DFT-r2SCAN predicts that copper mercury aluminum selenide (CuHg2AlSe4) (I-42m) has a crystallographic density D_x of 6.623 g/cm3, an average nearest-neighbor distance ⟨d_NN⟩ of 2.483 Å, a cell parameter a of 5.828 Å, a lattice parameter c of 11.92 Å and a ⟨d⟩ from the Hg site to its 4 NNs of 2.670 Å.

DFT-r2SCAN gives ordered CdSe0.5S0.5 (P3m1) (2 + 2 superlattice) a crystallographic density D_x of 5.146 g/cm3, an average nearest-neighbor distance ⟨d_NN⟩ of 2.583 Å, a cell parameter a of 4.251 Å, a lattice parameter c of 13.85 Å, an average distance from S to its 4 nearest neighbors of 2.566 Å and an average distance from Se to its 4 nearest neighbors of 2.638 Å.

DFT-HSE06 predicts that copper gallium aluminum telluride (CuGa4AlTe8) (P-42m) has a crystallographic density D_x of 5.406 g/cm3, an average nearest-neighbor distance ⟨d_NN⟩ of 2.617 Å, a cell parameter a of 5.946 Å, a lattice parameter c of 12.08 Å and a ⟨d⟩ from the Ga site to its 4 NNs of 2.652 Å.

r2SCAN+rVV10 predicts that SnTiS3Se (Cm) has a crystallographic density D_x of 4.246 g/cm3, an average nearest-neighbor distance ⟨d_NN⟩ of 2.484 Å, a cell parameter a of 13.38 Å, a length of lattice vector b of 3.560 Å, a lattice parameter c of 6.314 Å and a β angle of the conventional unit cell of 117.3 degrees.

In the lab, LaTe2 (Fe2As structure, P4/nmm) shows a density of 6.82 g/cm³. DFT-r2SCAN gives LaTe2 (Pmmn) a crystallographic density D_x of 6.746 g/cm3, an average nearest-neighbor distance ⟨d_NN⟩ of 3.303 Å, a cell parameter a of 4.563 Å, a length of lattice vector b of 4.584 Å, a lattice parameter c of 9.277 Å and a mean distance between the Te site and its first-shell neighbors of 3.314 Å.

As measured, AgAlSe2 (chalcopyrite, I-42d) has a density of 5.07 g/cm³ (X-ray). DFT-r2SCAN gives silver aluminum selenide (AgAlSe2) (P3m1) a crystallographic density D_x of 5.678 g/cm3, an average nearest-neighbor distance ⟨d_NN⟩ of 2.550 Å, a cell parameter a of 3.723 Å, a lattice parameter c of 7.135 Å and a mean distance between the Se site and its first-shell neighbors of 2.633 Å.

DFT-r2SCAN gives PtNiZn2Y2Ge4 (C222) a crystallographic density D_x of 8.162 g/cm3, an average nearest-neighbor distance ⟨d_NN⟩ of 2.560 Å, a cell parameter a of 5.747 Å, a length of lattice vector b of 10.52 Å, a lattice parameter c of 5.742 Å and an average distance from Ni to its 4 nearest neighbors of 2.395 Å.

DFT-HSE06 gives AlSbO4 (Cmcm) a crystallographic density D_x of 5.070 g/cm3, an average nearest-neighbor distance ⟨d_NN⟩ of 1.861 Å, a cell parameter a of 5.410 Å, a length of lattice vector b of 8.643 Å, a lattice parameter c of 5.960 Å and a ⟨d⟩ from the Sb site to its 4 NNs of 1.884 Å.

DFT-r2SCAN predicts that TiZn2 (P-62m) has a crystallographic density D_x of 6.696 g/cm3, an average nearest-neighbor distance ⟨d_NN⟩ of 2.585 Å, a cell parameter a of 7.137 Å, a lattice parameter c of 3.013 Å and a ⟨d⟩ from the Ti site to its 11 NNs of 2.786 Å.

DFT-r2SCAN predicts that the V-Ga compound VGa (Cmcm) has a crystallographic density D_x of 7.199 g/cm3, an average nearest-neighbor distance ⟨d_NN⟩ of 2.527 Å, a cell parameter a of 2.687 Å, a length of lattice vector b of 10.04 Å, a lattice parameter c of 4.126 Å and a ⟨d⟩ from the V site to its 11 NNs of 2.727 Å.

DFT-r2SCAN predicts that AlGa3P2N2 (Amm2) has a crystallographic density D_x of 4.427 g/cm3, an average nearest-neighbor distance ⟨d_NN⟩ of 2.073 Å, a cell parameter a of 3.531 Å, a length of lattice vector b of 7.017 Å, a lattice parameter c of 9.874 Å and a ⟨d⟩ from the N site to its 4 NNs of 2.029 Å.

DFT-r2SCAN predicts that the Fe-Rh-Al-Ga compound Fe2Rh6AlGa3 (I4mm) has a crystallographic density D_x of 9.964 g/cm3, an average nearest-neighbor distance ⟨d_NN⟩ of 2.583 Å, a cell parameter a of 4.235 Å, a lattice parameter c of 17.94 Å, an average distance from Al to its 8 nearest neighbors of 2.587 Å and an average distance from Ga to its 8 nearest neighbors of 2.589 Å.